First-principles data

Q: What does a mean-field microkinetic model on r²SCAN+rVV10//rev-vdW-DF2 (worse than guessing on published processes) give for ruthenium deposition on Ru(101̄5) via successive (η6-PhEt)Ru(η4-butadiene) and N₂H₄ thermal ALD half-cycles (doses: 10 Pa for 2 s then 100 Pa for 10 s, with 5 s purges, PhEt: ethylbenzene) (remark: this model missed its lab check; every site acts as a step edge in the model; the precursor already loosens a ligand as it lands; the model has no sink for the precursor's carbon, so any that stays limits growth; no growth of Ru, with solid C favoured; that may be false, as this functional puts deposition too far uphill)?
A: The net growth per cycle (GPC) of Ru at 100 °C is 0.00 atoms/nm² and the net growth per cycle (GPC) of Ru at 200 °C is 0.00 atoms/nm².